Calculated properties

With DFT (PBEsol), we obtain for Ti6BAs2 (P-62m) a C33 of 254.8 GPa, a C44 of 117.8 GPa, a VRH Poisson's ratio of 0.228, a v_L (polycrystal) of 7.267 km s⁻¹, a transverse sound velocity v_t of the polycrystalline aggregate of 4.313 km s⁻¹ and a Debye temperature Θ_D from the average sound velocity of 584.4 K.